First-principles data

With PBE+D3(BJ), we obtain for the neutral gallium self-interstitial in Ga4TeSe3 (space group P3m1, No. 156) (32-atom simulation cell) (remark: doubtful: the cells may differ in a second way, such as a distortion that only some of them made, so their differences needn't come from the stated change) a max. displacement of host atoms of 1.245 angstrom.
Calculations on the neutral arsenic self-interstitial in CuPt-ordered Ga2PAs (28-atom simulation cell) with DFT-PBE yield a max. displacement of host atoms of 1.033 angstrom.
Calculations on a neutral Li interstitial in TaTi2SnSe8 (space group P2/m) (24-atom cell) with PBE+D3(BJ) yield a max. displacement of host atoms of 0.189 angstrom.
With DFT-r2SCAN, we obtain for a neutral carbon interstitial in TaW3Si8 (space group P4/mmm, No. 123) (24-atom simulation cell) a max. displacement of host atoms of 0.244 angstrom.
Calculations on the neutral carbon self-interstitial in W2CSi (space group P63/mmc, No. 194) (32-atom simulation cell) with DFT-PBE yield a max. displacement of host atoms of 0.155 angstrom.
Calculations on a neutral fluorine interstitial in MgO (magnesium oxide) (space group Fm-3m, No. 225) (32-atom simulation cell) with DFT-PBEsol yield a max. displacement of host atoms of 0.767 angstrom.
With rVV10, we obtain for a neutral copper interstitial in NbWSe3Te (space group P3m1, No. 156) (24-atom simulation cell) a max. displacement of host atoms of 0.243 angstrom.
With DFT-PBE, we obtain for a neutral F interstitial in InAlO3 (space group R32) (40-atom cell) a max. displacement of host atoms of 0.782 angstrom.